With r2SCAN with hybrid band edges, we obtain for La₀.₆Dy₀.₄O₁.₅/4H-SiC (remark: a learned potential made the glass; this method failed a lab check: barrier for electrons; 4f levels left out) an electron barrier from 4H-SiC into La₀.₆Dy₀.₄O₁.₅ of 0.154 eV.
Calculations on the In(101)/monolayer Sb₂Te₃ contact with r2SCAN+rVV10 with HSE06 band edges (remark: this method failed a lab check: a barrier's change between two contacts, against spectra) yield an n-type Schottky barrier of -0.263 eV and a p-type Schottky barrier of 0.997 eV.
Calculations on the ZnTe(001)/ScGa₂ interface with r2SCAN with HSE06 band edges (remark: this method failed its lab check) yield an n-type Schottky barrier of 1.05 eV and a p-type Schottky barrier of 0.91 eV.
With r2SCAN+rVV10 with HSE06 band edges, we obtain for monolayer InSe on RhTe2 (remark: this method failed a lab check: a barrier's change between two contacts, against spectra) an n-type Schottky barrier of 0.839 eV and a p-type Schottky barrier of 1.573 eV.
With r2SCAN+rVV10 with HSE06 band edges, we obtain for a tetragonal TiAlN₂(001) [rock salt (100)] contact to α-Li₂O(111) (remark: this method failed a lab check: a barrier's change between two metals on one substrate) an n-type Schottky barrier of 1.24 eV and a p-type Schottky barrier of 5.43 eV.
Calculations on a 1T-PtTe₂(0001) contact to hexagonal AcBr₃(101̄0) with r2SCAN+rVV10 with HSE06 band edges (remark: this method failed a lab check: a barrier's change between two metals on one substrate) yield an n-type Schottky barrier of 1.67 eV and a p-type Schottky barrier of 3.26 eV.
With r2SCAN+rVV10 with HSE06 band edges, we obtain for I4/mmm Pt2Si(100) on Imma Zn2SnO4(001) [spinel (100)] (remark: this method failed a lab check: a barrier's change between two metals on one substrate) an n-type Schottky barrier of 0.50 eV and a p-type Schottky barrier of 2.31 eV.
Calculations on TaNi2Ga on SiGe(001) with r2SCAN with HSE06 band edges (remark: this method failed its lab check) yield an n-type Schottky barrier of 0.69 eV and a p-type Schottky barrier of 0.34 eV.
With r2SCAN with HSE06 band edges, we obtain for the InP(110)/PtGa₂ interface (remark: this method failed a lab check: a barrier's change between two contacts on one III–V crystal; this method failed a lab check: a barrier's change between two nitrides or other such compounds on Si or Ge) an n-type Schottky barrier of 0.34 eV and a p-type Schottky barrier of 1.00 eV.
With r2SCAN+rVV10 with HSE06 band edges, we obtain for a cubic LaRh₂(111) contact to cubic HfO₂(111) (remark: this method failed a lab check: a barrier's change between two metals on one substrate) an n-type Schottky barrier of 1.44 eV and a p-type Schottky barrier of 3.99 eV.
With r2SCAN+rVV10 with HSE06 band edges, we obtain for the Zn(0001)–wurtzite-structured GaN(112̄0) interface an n-type Schottky barrier of 1.08 eV.
With r2SCAN with HSE06 band edges, we obtain for the Ga₂AsP(110)/Sn interface (remark: this method failed a lab check: a barrier's change between two contacts on one III–V crystal; this method failed a lab check: a barrier's change between two nitrides or other such compounds on Si or Ge) an n-type Schottky barrier of 1.08 eV and a p-type Schottky barrier of 0.72 eV.
Calculations on the AlAs(110)/Cr₃Si interface with r2SCAN with HSE06 band edges (remark: this method failed a lab check: a barrier's change between two contacts on one III–V crystal; this method failed a lab check: a barrier's change between two nitrides or other such compounds on Si or Ge) yield an n-type Schottky barrier of 0.76 eV and a p-type Schottky barrier of 1.24 eV.
With r2SCAN+rVV10 with HSE06 band edges, we obtain for a hexagonal Tc(101̄0) contact to rhombohedral KNdS₂(101̄4) (remark: this method failed a lab check: a barrier's change between two metals on one substrate; 4f levels left out) an n-type Schottky barrier of 0.61 eV and a p-type Schottky barrier of 2.46 eV.
Calculations on the RuAl(110)–wurtzite-structured AlN(112̄0) interface with r2SCAN+rVV10 with HSE06 band edges yield an n-type Schottky barrier of 2.96 eV.
Calculations on a body-centered cubic Na(110) contact to hexagonal MoS₂(0001) with r2SCAN+rVV10 with HSE06 band edges (remark: this method failed a lab check: a barrier's change between two metals on one substrate) yield an n-type Schottky barrier of 0.43 eV and a p-type Schottky barrier of 1.02 eV.